First-principles data

| Compound | Space group | Case | Theory | Remark | Relaxed cleavage energy (sum over both faces, 1×1 cell) [J/m2] | Rigid W<sub>sep</sub> (both faces together, unrelaxed) [J/m2] | Theoretical cohesive strength for rigid-block separation [GPa] | Critical opening δ<sub>c</sub> at peak cohesive stress [Å] | Ideal work of separation per severed bond (no relaxation) [eV] |
|---|---|---|---|---|---|---|---|---|---|
| Cu3 Sn1 | Pmmn | decohesion between adjacent (100) planes, D0a structure in the b < c < a setting, cleavage between atomic planes 1.35 Å apart, asymmetric terminations, Cu+Sn on one face and Cu on the other | r2SCAN meta-GGA | not checked against measurements | 2.32 | 2.67 | 15.5 | 0.6 | 0.28 |